DFT results

Q: What does MACE-MPA-0 (machine-learned potential) give for rutile VO2 (P42/mnm) (-2.4% biaxial strain in the (001) plane) (remark: doubtful: it relaxed to a cell whose proportions differ from the given one's by over 8%)?
A: The E_strain is 11.20 meV atom⁻¹ and the mean in-plane normal stress in the tension-positive convention is -7.540 GPa.

Q: What does PET-OMat-S+D3(BJ) (machine-learned potential) give for pyrochlore Bi2O7Ru2 (+1% (001) biaxial strain, out-of-plane dimension fixed)?
A: The E_strain is 2.977 meV atom⁻¹ and the mean in-plane normal stress in the tension-positive convention is 3.771 GPa.

Q: What does MACE-MPA-0 (machine-learned potential) give for orthorhombic GeNi ((001) in-plane biaxial strain of +1%)?
A: The E_strain is 1.466 meV atom⁻¹ and the mean in-plane normal stress in the tension-positive convention is 1.688 GPa.

Q: What does PET-OMat-S (machine-learned potential) give for Zr2Ti2CoPt (C2/m) (-1% biaxial strain in the (100) plane)?
A: The E_strain is 2.211 meV atom⁻¹ and the mean in-plane normal stress in the tension-positive convention is -2.083 GPa.

Q: What does MACE-MPA-0 (machine-learned potential) give for GaInO4Zn (R3m, rhombohedral) (uniaxial strain ∥ [0001]: -3%)?
A: The E_strain is 5.579 meV atom⁻¹ and the tension-positive uniaxial stress is -4.723 GPa.

Task: estimate the PET-OMat-S (machine-learned potential) result for AlHfN3Ti3 (P-3m1, trigonal) (under uniaxial strain of +3.6% in the [0001] direction, other dimensions fixed).
Answer: E_strain 14.75 meV atom⁻¹ and tension-positive uniaxial stress 10.59 GPa

Q: What does GFN1-xTB (tight binding) give for rutile O2Ti (uniaxial strain ∥ [100]: +2%)?
A: The E_strain is 1.573 meV atom⁻¹ and the tension-positive uniaxial stress is 2.760 GPa.

Task: estimate the GFN1-xTB (tight binding) result for ordered In0.5Ga0.5P0.5As0.5 (P3m1, trigonal) (shear strain of +3.6% between the [1-100] and [11-20] directions).
Answer: E_strain 2.673 meV atom⁻¹ and τ 0.985 GPa

Task: estimate the SevenNet-l3i5+D3(BJ) (machine-learned potential) result for ordered Na0.75Li0.25Cl0.75I0.25 (R3m, rhombohedral) (+2% (0001) biaxial strain, out-of-plane dimension fixed).
Answer: E_strain 3.419 meV atom⁻¹ and mean in-plane normal stress in the tension-positive convention 1.139 GPa

Q: What does GFN1-xTB (tight binding) give for Co2NiRuSi8 (Cm, monoclinic) (shear strain of +6.75% between the [001] and [010] directions) (remark: doubtful: this method may have relaxed the cell to another structure than the given one)?
A: The E_strain is 8.269 meV atom⁻¹ and the τ is 2.528 GPa.

Task: estimate the DFT-PBE result for NbSe4Tl3 (I-43m, cubic) ((110) in-plane biaxial strain of -1%).
Answer: E_strain 0.579 meV atom⁻¹ and mean in-plane normal stress in the tension-positive convention -0.256 GPa

Task: estimate the DFT-PBEsol result for PbS5Sn4 (I4/mmm, tetragonal) ((001) in-plane biaxial strain of -0.8%).
Answer: E_strain 1.695 meV atom⁻¹ and mean in-plane normal stress in the tension-positive convention -1.373 GPa

Task: estimate the revPBE+D3(BJ) result for antifluorite Li2S (Fm-3m) (+2.4% biaxial strain in the (110) plane).
Answer: E_strain 5.420 meV atom⁻¹ and mean in-plane normal stress in the tension-positive convention 2.506 GPa

Q: What does DFT-PBE give for antifluorite Rb2S (-3% (001) biaxial strain, out-of-plane dimension fixed) (remark: doubtful)?
A: The E_strain is 12.34 meV atom⁻¹.

Task: estimate the WC result for ordered Cd0.5Zn0.5O (Cm, monoclinic) (shear strain of +1.12% between the [010] and [100] directions).
Answer: E_strain 0.095 meV atom⁻¹ and τ 0.193 GPa

Task: estimate the DFT-PBE result for Ag3Cl4Li (P-43m, cubic) ((001) in-plane biaxial strain of -2%).
Answer: E_strain 0.958 meV atom⁻¹ and mean in-plane normal stress in the tension-positive convention -0.272 GPa

Q: What does rigid-ion Morse (force field) give for TiGeSi2O8 (Immm) (-1% biaxial strain in the (100) plane)?
A: The E_strain is 2.657 meV atom⁻¹ and the mean in-plane normal stress in the tension-positive convention is -4.817 GPa.

Task: estimate the MACE-MPA-0 (machine-learned potential) result for C7GeSi7Sn (P3m1, trigonal) (uniaxial strain ∥ [0001]: +0.5%).
Answer: E_strain 0.189 meV atom⁻¹ and tension-positive uniaxial stress 0.971 GPa

Task: estimate the PET-OMat-S (machine-learned potential) result for rhombohedral Al4C3 (R-3m, rhombohedral) ((0001) in-plane biaxial strain of -1.6%).
Answer: E_strain 8.276 meV atom⁻¹ and mean in-plane normal stress in the tension-positive convention -7.273 GPa

Q: What does DFT-PBE give for GeN2OSi (Cc, monoclinic) (uniaxial strain ∥ [100]: +1%)?
A: The E_strain is 0.790 meV atom⁻¹ and the tension-positive uniaxial stress is 2.087 GPa.

Q: What does DFT (LDA) give for CdZrCSe (P3m1) (-1% uniaxial strain along [0001])?
A: The E_strain is 0.560 meV atom⁻¹ and the tension-positive uniaxial stress is -0.856 GPa.

Q: What does rigid-ion Morse (force field) give for Mg2ZnO3 (Immm) (-0.8% biaxial strain in the (010) plane)?
A: The E_strain is 1.294 meV atom⁻¹ and the mean in-plane normal stress in the tension-positive convention is -2.827 GPa.

Task: estimate the DFT-PBEsol result for ordered Si2.5Ge0.5N4 (Pm, monoclinic) (uniaxial strain ∥ [010]: -2.4%).
Answer: E_strain 9.624 meV atom⁻¹ and tension-positive uniaxial stress -11.95 GPa

Q: What does DFT (r2SCAN) give for NbO4Ru (Cmmm, orthorhombic) ((010) in-plane biaxial strain of -1%)?
A: The E_strain is 5.136 meV atom⁻¹ and the mean in-plane normal stress in the tension-positive convention is -7.045 GPa.

Task: estimate the DFT-PBEsol result for Li3N (P6/mmm, hexagonal) (uniaxial strain ∥ [0001]: -1%).
Answer: E_strain 0.681 meV atom⁻¹ and tension-positive uniaxial stress -1.538 GPa

Task: estimate the PET-MAD-S 1.6 (machine-learned potential) result for CGe2O6 (C2, monoclinic) (shear strain of +1.5% between the [010] and [100] directions).
Answer: E_strain 0.324 meV atom⁻¹ and τ 0.567 GPa

Task: estimate the rev-vdW-DF2 result for TaMoSe2Te2 (P-6m2) (+3.6% biaxial strain in the (0001) plane) (remark: doubtful).
Answer: E_strain 21.50 meV atom⁻¹

Task: estimate the PET-MAD-S 1.6 (machine-learned potential) result for BBa2Cl17Zr6 (I4/m, tetragonal) ((110) in-plane biaxial strain of +2.4%).
Answer: E_strain 4.250 meV atom⁻¹ and mean in-plane normal stress in the tension-positive convention 1.042 GPa

Task: estimate the PET-OMAD-S (machine-learned potential) result for N3Nb2Ta (Pmn2_1, orthorhombic) ((001) in-plane biaxial strain of -1.6%).
Answer: E_strain 11.67 meV atom⁻¹ and mean in-plane normal stress in the tension-positive convention -11.23 GPa

Task: estimate the DFT-PBEsol result for Sr3Fe2O5 (Immm) (+1% biaxial strain in the (001) plane) (remark: doubtful).
Answer: E_strain 2.001 meV atom⁻¹

Q: What does DFT-PBE give for ordered Mg0.5Cd0.5Si0.5Ge0.5O3 (R3, rhombohedral) ((0001) in-plane biaxial strain of +1.5%)?
A: The E_strain is 5.913 meV atom⁻¹ and the mean in-plane normal stress in the tension-positive convention is 6.274 GPa.

Task: estimate the MACE-MPA-0 (machine-learned potential) result for AgLiO6Ta2 (R3, rhombohedral) ((0001) in-plane biaxial strain of -1%).
Answer: E_strain 1.738 meV atom⁻¹ and mean in-plane normal stress in the tension-positive convention -2.396 GPa